the Sc-Pd-Co-Ga compound ScPdCoGa (space group F-43m) was studied in HSE06 (remark: not the ground state), where its volume equals 15.3 Å³ per atom. InAl5As3P3 (space group P3m1) (-3% biaxial strain in the (0001) plane) was studied in HSE06, where its calculated smallest direct gap equals 1.840 eV, its energy relative to the unstrained cell equals 23.11 meV/atom and its mean in-plane stress, positive in tension equals -5.695 GPa.